Computed values

dissociation of adsorbed SiH$_2$N(CH$_3$)$_2$ into adsorbed SiHN(CH$_3$)$_2$ and H on Mo(110) by harmonic transition-state theory on r2SCAN+rVV10//rev-vdW-DF2 (remark: the same calculation in rev-vdW-DF2 missed its lab check on barriers) => base-10 logarithm of the forward reaction rate constant in s⁻¹ at 200 °C 11.8, base-10 logarithm of the forward reaction rate constant in s⁻¹ at 300 °C 12.1, base-10 logarithm of the forward reaction rate constant in s⁻¹ at 400 °C 12.3, log10 of the reverse rate constant in s⁻¹ at 300 °C, per site at unit coverages 6.7
dissociation of adsorbed CHCHCHC into adsorbed CCHCHC and H on Ir(211) by harmonic transition-state theory on rev-vdW-DF2 (remark: this method missed its lab check on barriers; the barrier may be far too high, as the path may not begin at the reactant's lowest pose) => base-10 logarithm of the forward reaction rate constant in s⁻¹ at 200 °C 8.1, base-10 logarithm of the forward reaction rate constant in s⁻¹ at 300 °C 9.0, base-10 logarithm of the forward reaction rate constant in s⁻¹ at 400 °C 9.7, log10 of the reverse rate constant in s⁻¹ at 300 °C, per site at unit coverages 7.1
H loss from cyclo[CH$_2$CH$_2$CH$_2$CH$_2$CH$_2$]* to the surface, giving cyclo[CH$_2$CH$_2$CH$_2$CH$_2$CH]* + H*, on Ru(10$\bar{1}$1) by harmonic transition-state theory on rev-vdW-DF2 (remark: this method missed its lab check on barriers) => base-10 logarithm of the forward reaction rate constant in s⁻¹ at 200 °C 8.0, base-10 logarithm of the forward reaction rate constant in s⁻¹ at 300 °C 8.7, base-10 logarithm of the forward reaction rate constant in s⁻¹ at 400 °C 9.2, log10 of the reverse rate constant in s⁻¹ at 300 °C, per site at unit coverages 4.4, common logarithm of the reaction probability per molecule striking the surface from the gas at 300 °C -1.4
the reaction HCOOH* → CHOH* + O* on Rh(211) by harmonic transition-state theory on RPBE//rev-vdW-DF2 => base-10 logarithm of the forward reaction rate constant in s⁻¹ at 200 °C -0.2, base-10 logarithm of the forward reaction rate constant in s⁻¹ at 300 °C 1.9, base-10 logarithm of the forward reaction rate constant in s⁻¹ at 400 °C 3.4, log10 of the reverse rate constant in s⁻¹ at 300 °C, per site at unit coverages 2.4, common logarithm of the reaction probability per molecule striking the surface from the gas at 300 °C -11.3
the reaction CH2OH* → HCHO* + H* on Si-terminated CoSi2(111) by harmonic transition-state theory on optB88-vdW//rev-vdW-DF2 (remark: the same calculation in rev-vdW-DF2 missed its lab check on barriers) => base-10 logarithm of the forward reaction rate constant in s⁻¹ at 200 °C 4.5, base-10 logarithm of the forward reaction rate constant in s⁻¹ at 300 °C 5.9, base-10 logarithm of the forward reaction rate constant in s⁻¹ at 400 °C 6.8, log10 of the reverse rate constant in s⁻¹ at 300 °C, per site at unit coverages 2.8
reaction Ti(cyclo[CCHCHCHCHCH])(C6H6)* → Ti(C6H6)* + cyclo[CCHCHCHCHCH]* on Si-terminated C54-TiSi2(111) by harmonic transition-state theory on optB88-vdW//rev-vdW-DF2 (remark: the same calculation in rev-vdW-DF2 missed its lab check on barriers; the saddle has no imaginary mode on a rigid slab) => base-10 logarithm of the forward reaction rate constant in s⁻¹ at 200 °C 9.5, base-10 logarithm of the forward reaction rate constant in s⁻¹ at 300 °C 10.0, base-10 logarithm of the forward reaction rate constant in s⁻¹ at 400 °C 10.4, log10 of the reverse rate constant in s⁻¹ at 300 °C, per site at unit coverages 1.6
the reaction CN* → C* + N* on Si-terminated tetragonal MoSi2(112) by harmonic transition-state theory on optB88-vdW//rev-vdW-DF2 (remark: the same calculation in rev-vdW-DF2 missed its lab check on barriers; the surface itself rearranges; a much lower path may exist) => base-10 logarithm of the forward reaction rate constant in s⁻¹ at 200 °C -8.0, base-10 logarithm of the forward reaction rate constant in s⁻¹ at 300 °C -4.6, base-10 logarithm of the forward reaction rate constant in s⁻¹ at 400 °C -2.3, log10 of the reverse rate constant in s⁻¹ at 300 °C, per site at unit coverages -4.2
the reaction AlH(CH3)2* → Al(CH3)2* + H* on Al-terminated θ-CuAl2(001) precovered with 6.8 CH3 per nm², 1.46 nm² cell by harmonic transition-state theory on r2SCAN+rVV10//rev-vdW-DF2 (remark: the same calculation in rev-vdW-DF2 missed its lab check on clean surfaces' barriers; the surface itself rearranges; the layer rearranges into a higher form than its reference, and a lower one may exist; the barrier may be too high, as the path starts above the reactants' lowest state) => base-10 logarithm of the forward reaction rate constant in s⁻¹ at 200 °C 5.8, base-10 logarithm of the forward reaction rate constant in s⁻¹ at 300 °C 7.1, base-10 logarithm of the forward reaction rate constant in s⁻¹ at 400 °C 7.9, log10 of the reverse rate constant in s⁻¹ at 300 °C, per site at unit coverages 7.8